Calculated properties

CoHf2In [Fm-3m, cubic] by DFT-r2SCAN → formation energy -0.2 eV/atom